Calculations on a C atom (bonded to H and 2 O) of intact adsorbed HCOOH on hydroxylated (-111) facet of m-HfO2 bearing 2.3 terminal and 2.3 bridging OH groups plus 2.3 adsorbed H2O per nm² (adsorbate coverage of 0.76 per nm²) with PBEsol ΔSCF on r²SCAN+rVV10 geometries (remark: its lab check passed, but had no case like this; at best metastable, as a reacted form is lower; less sure, as electrons probably drifted into a level that the hole pulls down) yield a C 1s binding energy (referenced to the vacuum level of the adsorbate-free surface, calibrated to one measured line) of 293.82 eV.